Calculated properties

r²SCAN ΔSCF gives the complex formed by P incorporated on the Te sublattice and a vacancy on the Te sublattice in CdTe (cadmium telluride) (charge +1, atom: Cd with 1 P at 2.46 Å and 2 Te at 2.82 Å, 2.5 Å from the defect) (remark: such values missed their lab check, which had only other elements) a core-level Cd 3d binding-energy shift (relative to the perfect crystal) of 0.31 eV, an initial-state part of the Cd 3d shift (relative to the perfect crystal) of 0.28 eV and a final-state (screening) part of the Cd 3d shift (relative to the perfect crystal) of 0.03 eV.